{"formula": "amorphous TiO2 with 4.1 OH per 100 Å² of surface", "case": "reaction O-[C4H12NSi]* + Hf(NMe2)4 → O-Hf(NMe2)3* + [C4H12NSi]NMe2* (Hf(NMe2)4 = tetrakis(dimethylamido)hafnium) at a full inhibitor layer of bis(dimethylamino)dimethylsilane (bound by SiMe2(NMe2)2 + H* → SiC4H12N* + C2H7N; 2.0 per nm²), 1.46 nm² of surface per supercell", "xc": "r2SCAN+rVV10", "remark": "not checked against measurements; one patch of a glass that a learned potential made", "reaction energy to the adsorbed products, relative to the separated reactants [eV]": -0.84}
{"formula": "amorphous Al2O3 with 7.2 OH per 100 Å² of surface", "case": "reaction O-H* + MoCp2H2 → O-MoH2(C5H5)* + CpH (MoCp2H2 = bis(cyclopentadienyl)dihydridomolybdenum) at a full inhibitor layer of acetylacetone (enol) (bound by Hacac + OH* → C5H7O2* + H2O; 3.6 per nm²), less one molecule per cell,, 1.11 nm² of surface per supercell", "xc": "r2SCAN+rVV10", "remark": "not checked against measurements; one patch of a glass that a learned potential made; the slab has a lower form", "reaction energy to the adsorbed products, relative to the separated reactants [eV]": 1.85}
{"formula": "clean (110) facet of W", "case": "reaction [C3H7O]* + HfCp(NMe2)3 → NMe2* + [C3H7O]Hf(C5H5)(NMe2)2 (HfCp(NMe2)3 = (cyclopentadienyl)tris(dimethylamido)hafnium) at a full inhibitor layer of isopropanol (bound by iPrOH → C3H7O* + ½ H2; 4.0 per nm²), less one molecule per cell,, 1.48 nm² of surface per supercell", "xc": "rev-vdW-DF2//r2SCAN+rVV10", "remark": "not checked against measurements", "reaction energy to the adsorbed products, relative to the separated reactants [eV]": -0.48, "energy of the separated products relative to the separated reactants [eV]": 0.17}
{"formula": "bare (001) face of TiSi2 in the C54 structure (Strukturbericht notation)", "case": "reaction HfCl4 → HfCl3* + Cl* at a full inhibitor layer of trimethoxy(propyl)silane (bound by Si(nPr)(OMe)3 → SiC5H13O2* + CH3O*; 1.3 per nm²), 1.57 nm² of surface per supercell", "xc": "rev-vdW-DF2//r2SCAN+rVV10", "remark": "not checked against measurements; the inhibitors move aside, over an unknown barrier; the slab has a lower form", "reaction energy to the adsorbed products, relative to the separated reactants [eV]": -2.79}
{"formula": "the reaction CH3N(C)CH* → CH3NC* + CH* on Rh(111)", "xc": "optB88-vdW//rev-vdW-DF2", "remark": "not checked against measurements", "ΔE of reaction with adsorbates at infinite separation [eV]": -0.77}
{"formula": "TiN(111) terminated by a full O overlayer where the next N plane would sit, with one H per three O", "case": "reaction Mo(cht)(CO)3 → Mo(cht)(CO)2* + CO (Mo(cht)(CO)3 = tricarbonyl(cycloheptatriene)molybdenum), 0.93 nm² of surface per supercell", "xc": "RPBE//r2SCAN+rVV10", "remark": "not checked against measurements", "reaction energy to the adsorbed products, relative to the separated reactants [eV]": 2.13, "energy of the separated products relative to the separated reactants [eV]": 2.03, "E_des of the gaseous product [eV]": -0.10}
{"formula": "scission of surface-bound CCHCHCHCH(C)O into surface-bound CHCHCHC and CCHO on Ru(10-11)", "xc": "rev-vdW-DF2", "remark": "not checked against measurements", "ΔE of reaction with adsorbates at infinite separation [eV]": -0.98}
{"formula": "dissociation of adsorbed CHCCH into adsorbed CHC and CH on the Si-terminated TaSi2(10-12) surface", "xc": "optB88-vdW//rev-vdW-DF2", "remark": "not checked against measurements; the surface itself rearranges", "ΔE of reaction with adsorbates at infinite separation [eV]": -0.24}
{"formula": "dissociation of adsorbed AlH(CH3) into adsorbed AlH and CH3 on the Al-terminated RuAl(100) surface", "xc": "rev-vdW-DF2", "remark": "this method puts whole depositions too far uphill", "ΔE of reaction with adsorbates at infinite separation [eV]": 0.14}
{"formula": "dissociation of adsorbed SiI2CH2CHCH2 into adsorbed CH2CHCH2 and SiI2 on the Si-terminated CoSi2(111) surface", "xc": "RPBE//rev-vdW-DF2", "remark": "not checked against measurements", "ΔE of reaction with adsorbates at infinite separation [eV]": 0.01}
{"formula": "dissociation of adsorbed CH3NC into adsorbed CH2NC and H on the Al/Rh-terminated RhAl(110) surface", "xc": "RPBE//rev-vdW-DF2", "remark": "not checked against measurements", "ΔE of reaction with adsorbates at infinite separation [eV]": 1.07}
{"formula": "AlAs(110) surface without adsorbates", "case": "reaction Ga(CH3)3(g) → Ga(CH3)2* + CH3* (dissociative adsorption; Ga(CH3)2 goes to the As atom and CH3 to the Al atom) at two bonded surface atoms (bare Al and bare As), slab model with a 1.36 nm² lateral cell", "xc": "HSE06-D3(BJ)//r2SCAN+rVV10", "remark": "not checked against measurements", "reaction energy with the separated reactants as the zero of energy, to the product [eV]": -1.90}
{"formula": "the reaction Mo(PhEt)* → Mo(cyclo[C(CHCH3)CHCHCHCHCH])* + H* on Mo(110)", "case": "PhEt: ethylbenzene", "xc": "RPBE//rev-vdW-DF2", "remark": "this method puts whole depositions too far uphill", "ΔE of reaction with adsorbates at infinite separation [eV]": -0.12}
{"formula": "reaction Co(Cp)* → Co(cyclo[CCHCHCHCH])* + H* on Co(0001)", "xc": "rev-vdW-DF2", "remark": "this method puts whole depositions too far uphill", "ΔE of reaction with adsorbates at infinite separation [eV]": 0.10}
{"formula": "amorphous Si3N4 with 4.3 NH2 and 4.3 NH per nm²", "case": "reaction [C4H8O]* + Ru(dmbd)(CO)3 → [C4H8O]Ru(dmbd)(CO)2* + CO (Ru(dmbd)(CO)3 = tricarbonyl(2,3-dimethylbutadiene)ruthenium) at a full inhibitor layer of butanal (bound by butanal → C4H8O*; 0.9 per nm²), 1.16 nm² cell", "xc": "optB88-vdW//r2SCAN+rVV10", "remark": "not checked against measurements; a spectator ligand has slipped on or left its metal; its edge-sharing tetrahedra may be unusually reactive; one patch of a glass that a learned potential made; the slab has a lower form", "reaction energy to the adsorbed products, relative to the separated reactants [eV]": 1.34, "energy of the separated products relative to the separated reactants [eV]": 1.64}
{"formula": "amorphous HfO2 with 6.7 OH per nm²", "case": "reaction O-H* + HfCp(NMe2)3 → O-Hf(C5H5)(NMe2)2* + HNMe2 (HfCp(NMe2)3 = (cyclopentadienyl)tris(dimethylamido)hafnium) at a full inhibitor layer of trichloro(propyl)silane (bound by Si(nPr)Cl3 + H* → SiC3H7Cl2* + HCl; 2.5 per nm²), less one molecule per cell,, 1.19 nm² cell", "xc": "ωB97M-V//r2SCAN+rVV10", "remark": "not checked against measurements; a surface atom is drawn up, over an unknown barrier; one patch of a glass that a learned potential made", "reaction energy to the adsorbed products, relative to the separated reactants [eV]": -0.77, "energy of the separated products relative to the separated reactants [eV]": -0.11}